Computed values

Calculations on a substrate-free ZrO2 film 2 cation layers thick, cut parallel to the (001) plane of the monoclinic P21/c crystal (H2O coverage of 2 per 27 Å² on each side) with one-shot HSE06 on r2SCAN+rVV10 orbitals and geometries (remark: the same calculation in r2SCAN+rVV10 missed its lab check; the bare film is only metastable) yield a [E(slab + n H2O) − E(bare slab) − n E(H2O)]/n of -1.398 eV.

With one-shot HSE06 on r2SCAN+rVV10 orbitals and geometries, we obtain for a Pca2_1 HfO2 (011) slab in vacuum (8 cation layers) (polar axis along c, 3 NH3 adsorbed on each surface per 37 Å² cell) (remark: not checked against measurements; includes the effect of the field from its faces' net charge; the bare film is only metastable; it may have no barrier to the lower form; only metastable) a [E(slab + n NH3) − E(bare slab) − n E(NH3)]/n of -0.884 eV.

Calculations on a free-standing (010) film of 6 cation layers cut from polar orthorhombic (Pca21) Hf0.5Zr0.5O2 (polar axis c, Hf and Zr in alternate planes, with 1 HF taken up on each face per 27 Å² cell) with r2SCAN+rVV10 (remark: not checked against measurements; the bare film is only metastable) yield a [E(slab + n HF) − E(bare slab) − n E(HF)]/n of -2.505 eV.